{"compound": "amorphous InGaZnO4 (cooled at 270 K/ps)", "system": "O vacancy holding one H (charge 0; as H on metal; the missing O was bonded to 2 In and 1 Zn; nearest metals In at 1.8 Å, In at 2.0 Å, In at 2.6 Å, Ga at 3.2 Å and Ga at 3.3 Å)", "method": "LAK on r²SCAN geometries", "remark": "not checked against measurements; a learned potential made the glass; this form is never the stable one in HSE06", "standard deviation of the whole ESR pattern from In, Ga and H hyperfine splittings [mT]": 445.9, "standard deviation of the whole ESR pattern from In, Ga and H hyperfine splittings (without the nucleus that adds most) [mT]": 46.2, "participation ratio of the spin (as a share of a cell of about 170 atoms)": 0.037}